{"compound": "ZrSi2-type hafnium digermanide(001) surface", "system": "d_slab = 9.4 Å", "method": "DFT (PBEsol)", "remark": "doubtful", "density of states within about 0.2 eV of the Fermi energy [states/eV per atom]": 0.342}
{"compound": "W2MoSi6(100) surface", "space_group": "C2/m", "system": "d_slab = 17.6 Å", "method": "DFT (PBE)", "density of states within about 0.2 eV of the Fermi energy [states/eV per atom]": 0.242}
{"compound": "BaNi2P2(100) surface", "space_group": "I4/mmm", "system": "d_slab = 7.9 Å", "method": "DFT-LDA", "density of states within about 0.2 eV of the Fermi energy [states/eV per atom]": 0.840}
{"compound": "In2CuIrSn2", "space_group": "R-3m", "method": "DFT-LDA", "density of states within about 0.2 eV of the Fermi energy [states/eV per atom]": 0.458}